Computed values

DFT (r2SCAN) predicts that one F atom replacing one O atom in a-InGaZnO4 cooled at a rate of 3 K ps⁻¹ (at an O site originally bonded to Zn at 1.97 Å, In at 2.10 Å, In at 2.27 Å, In at 2.45 Å) (remark: a learned potential made the glass; not checked against measurements; one site in one model; includes a lasting rearrangement of the glass) has an E_c − ε(1+/1-) of -0.65 eV.